* Ag2In2Se3S (space group Pm), +2% axial strain in the [010] direction: HSE06 hybrid DFT elastic strain energy 1.400 meV atom⁻¹, applied uniaxial stress (σ > 0 for tension) 0.831 GPa
* SrCaPt3Zn (space group R3m), at 20 GPa: r2SCAN meta-GGA frequency of the lowest Γ-point optical mode (negative values denote imaginary frequencies) 82.34 1/cm
* SnSi3 (space group Imm2), +1.6% axial strain in the [001] direction: HSE06 hybrid DFT frequency of the lowest Γ-point optical mode (negative values denote imaginary frequencies) 51.28 1/cm
* Ti4Zn (space group I4/mmm), (100) biaxial strain, ε∥ = +2.4%, ε⊥ = 0: DFT (PBEsol) frequency of the lowest Γ-point optical mode (negative values denote imaginary frequencies) 102.1 1/cm